DFT results

CsAc(TeO3)2 [C2/c, no. 15] by r2SCAN => mean Bader atomic volume of cesium 36.4 Å^3, mean Bader atomic volume of actinium 21.9 Å^3, mean Bader atomic volume of tellurium 20.9 Å^3, mean Bader atomic volume of oxygen 18.1 Å^3